mullite-type Mn2BiO5
functional: r2SCAN
isotropic Poisson's ratio: 0.281
elastic constant C11: 164 GPa
elastic constant C12: 106 GPa
elastic constant C13: 86.2 GPa
elastic constant C33: 285 GPa
elastic constant C66: 71.5 GPa

CrBaO4 [Pnma, no. 62]
functional: r2SCAN
isotropic Poisson's ratio: 0.386
elastic constant C12: 46.7 GPa
elastic constant C13: 39.0 GPa
elastic constant C33: 106 GPa
elastic constant C66: 18.2 GPa

Nb2CAs MAX phase [P63/mmc]
functional: r2SCAN
isotropic Poisson's ratio: 0.249
elastic constant C33: 373 GPa
elastic constant C44: 170 GPa